Computed values

Within r²SCAN ΔSCF on r²SCAN+rVV10 geometries, a surface O atom (bonded to H and Zr; 0.8 Å above the adsorbate-free surface's top heavy atom) beside intact adsorbed Ti(NMe2)4 on hydroxylated (-111) face of monoclinic-phase ZrO2 bearing 4.5 bridging OH groups per square nanometer (surface concentration Γ = 0.75 nm⁻²) (remark: its lab check passed, but had no case like this; a bond of the surface opens) is found to have an O 1s BE (vs. E_vac of the adsorbate-free surface, one-point calibration to experiment) of 535.05 eV, a ΔBE(O 1s) vs. the substrate peak of 0.39 eV, an initial-state contribution to the O 1s core-level shift relative to the substrate peak of -0.64 eV and a final-state relaxation term in BE(O 1s) − BE(substrate O 1s) of 1.03 eV. Within PBEsol ΔSCF on r²SCAN+rVV10 geometries, a surface O atom (bonded to 3 Al, and to C of the adsorbate; level with the adsorbate-free surface's top heavy atom) beside intact adsorbed HCHO on pristine (0001) facet of α-phase Al2O3 (surface concentration Γ = 0.73 nm⁻²) is found to have an O 1s BE (vs. E_vac of the adsorbate-free surface, one-point calibration to experiment) of 537.07 eV and a ΔBE(O 1s) vs. the substrate peak of 1.61 eV. A surface O atom (bonded to Hf, and to Hf of the adsorbate; 0.6 Å above the adsorbate-free surface's top heavy atom) beside the adsorbed product of the step Hf(NMe2)3* → Hf(NMe2)2* + NMe2* (earlier: Hf(NMe2)4 dissociates at its bond to NMe2) on clean (-111) face of HfO2 in the monoclinic phase (surface concentration Γ = 0.76 nm⁻²) was studied in HSE06 ΔSCF on r²SCAN+rVV10 geometries (remark: its lab check passed, but had no case like this; the product may have lower forms), where its O 1s BE (vs. E_vac of the adsorbate-free surface, one-point calibration to experiment) equals 534.81 eV and its ΔBE(O 1s) vs. the substrate peak equals -0.67 eV. An O atom (in CH4InO; bonded to H and In; accepting 2 H bonds from O) of the adsorbed product of the step O-InMe2* + H2O → O-InMe(OH)* + CH4 (earlier: InMe3 binds at O-H and loses Me as CH4) on hydroxylated rutile SnO2(110), with 4.7 terminal OH and 4.7 bridging OH per nm² (coverage 0.78 per nm²) was studied in PBEsol ΔSCF on r²SCAN+rVV10 geometries (remark: its lab check passed, but had no case like this; the product may have lower forms), where its O 1s BE (vs. E_vac of the adsorbate-free surface, one-point calibration to experiment) equals 537.33 eV and its ΔBE(O 1s) vs. the substrate peak equals 1.39 eV. A surface O atom (bonded to H and Si, and to B of the adsorbate; donating an H bond to O; 0.1 Å below the adsorbate-free surface's top heavy atom) beside intact adsorbed BI3 on α-cristobalite SiO2(101) surface with 4.9 single silanol groups per nm² (surface concentration Γ = 0.61 nm⁻²) was studied in r²SCAN ΔSCF on r²SCAN+rVV10 geometries (remark: its lab check passed, but had no case like this), where its O 1s BE (vs. E_vac of the adsorbate-free surface, one-point calibration to experiment) equals 540.27 eV, its ΔBE(O 1s) vs. the substrate peak equals 2.30 eV, its initial-state contribution to the O 1s core-level shift relative to the substrate peak equals 2.53 eV and its final-state relaxation term in BE(O 1s) − BE(substrate O 1s) equals -0.23 eV. Within HSE06 ΔSCF on r²SCAN+rVV10 geometries, a surface O atom (bonded to 2 Ti, and to Mo of the adsorbate; 0.9 Å below the adsorbate-free surface's top heavy atom) beside intact adsorbed MoF6 on hydroxylated (001) face of anatase-phase TiO2 bearing 4.7 terminal OH groups per square nanometer (surface concentration Γ = 0.78 nm⁻²) (remark: its lab check passed, but had no case like this; the real surface's full reconstruction is left out; at best metastable, as a reacted form is lower) is found to have an O 1s BE (vs. E_vac of the adsorbate-free surface, one-point calibration to experiment) of 537.18 eV and a ΔBE(O 1s) vs. the substrate peak of 1.42 eV. Within HSE06 ΔSCF on r²SCAN+rVV10 geometries, a surface O atom (bonded to H, and to Ti of the adsorbate; accepting an H bond from O; 0.8 Å above the adsorbate-free surface's top heavy atom) beside reacted Ti(OMe)4 (turned into C4H13O5Ti (with OH from the slab, on Si)) on OH- and H-passivated Si(100)-2×1 (one of each per dimer, OH lining one side of the row and H the other) (surface concentration Γ = 0.85 nm⁻²) (remark: its lab check passed, but had no case like this; the surface is metastable, as it has a lower form; other products may be lower) is found to have an O 1s BE (vs. E_vac of the adsorbate-free surface, one-point calibration to experiment) of 535.65 eV. A surface O atom (bonded to H and Zn, and to Cl of the adsorbate; 0.6 Å above the adsorbate-free surface's top heavy atom) beside intact adsorbed Cl2 on (0001)-oriented wurtzite-phase ZnO, surface-hydroxylated to 5.6 bridging OH groups/nm² (surface concentration Γ = 0.92 nm⁻²) was studied in PBEsol ΔSCF on r²SCAN+rVV10 geometries (remark: its lab check passed, but had no case like this; the slab has an unscreened polarization field; partly dissociated, with a bond stretched by over 18%; the slab's own field lowers the top's lines by roughly 0.2 eV against the substrate's; at best metastable, as a reacted form is lower; a bond of the surface opens; less sure, as electrons probably drifted into a level that the hole pulls down), where its O 1s BE (vs. E_vac of the adsorbate-free surface, one-point calibration to experiment) equals 535.61 eV and its ΔBE(O 1s) vs. the substrate peak equals 2.08 eV.